DFT results

Within HSE06 ΔSCF on r2SCAN geometries, an In atom (with a share of the trapped electrons; neighbours O at 2.14, 2.31 and 2.35 Å; nearest metal Zn at 2.77 Å; 2.56 Å from the defect) at interstitial H (charge -1; as a hydroxyl; nearest metals Ga at 2.4 Å, In at 2.6 Å, Ga at 2.7 Å, Ga at 2.9 Å and Zn at 3.1 Å) in a-InGaZnO4 model prepared by cooling at 3 K/ps (remark: not checked against measurements; a learned potential made the glass; metals trap two of the electrons, and in HSE06 such forms are almost never as stable as charge +1; without the cell's charged background, about 0.2 eV higher per unit of positive charge) is found to have an In 3d core-level binding energy shift relative to the In average in the defect-free film of -0.15 eV.